When tetragonal ZrS (001) on a cubic ZnAl2O4 (100) substrate is calculated with r2SCAN+rVV10, the smallest cross-interface atomic separation is 2.13 angstrom and the interface dipole potential is -1.65 eV.
When the Si (111)–GdB2 interface is calculated with DFT (r2SCAN), the interfacial energy is 0.57 J/m2.
When Cm ScAl3N4(010) [wurtzite (11-20)] on P63/mmc AgCoO2(0001) is calculated with r2SCAN+rVV10, the work of separation W_sep is 2.11 J/m2, the smallest cross-interface atomic separation is 2.06 angstrom and the interface dipole potential is -0.77 eV.
When cubic SiC2N4 (111) (distorted by relaxation) on a hexagonal Ru (0001) substrate is calculated with r2SCAN+rVV10 (remark: an idealized interface; this method failed its lab check), the reciprocal of the frozen-ion interface capacitance per unit area is -4.7 m²/F and the EOT increase with ions held fixed is -1.6 angstrom.